Calculated properties

BaZrO3 perovskite with 1 Ba on Zr sites and 1 oxygen vacancy per 8 f.u. (stress-free P1 cell, most stable ordering found, pseudocubic frame with a ≤ b ≤ c) was studied in DFT-PBEsol (remark: not checked against measurements; includes local shifts around the defects), where its mean polar displacement of Zr along a equals 0.113 Å, its mean polar displacement of Zr along b equals 0.035 Å and its mean polar displacement of Zr along c equals 0.016 Å.

BaZrO3 (perovskite, 8 f.u. cell, 1 Y in place of Zr, 1 F in place of O) (most favorable arrangement found, cell and ions relaxed, space group Cm (No. 8), referred to pseudo-cubic axes a ≤ b ≤ c) was studied in r2SCAN+rVV10 (remark: not checked against measurements; includes local shifts around the defects), where its mean polar displacement of Zr along a equals 0.013 Å, its mean polar displacement of Zr along b equals 0.001 Å and its mean polar displacement of Zr along c equals 0.001 Å.